When an O atom (bonded to 3 In and 1 Ga at 1.82 to 2.56 Å) in amorphous InGaZnO4 (cooled at 270 K/ps) (defect-free, quenched sample 3) is calculated with LAK on r²SCAN geometries (remark: such values missed their lab check; a learned potential made the glass), the quadrupole coupling C_Q of ¹⁷O is -4.38 MHz.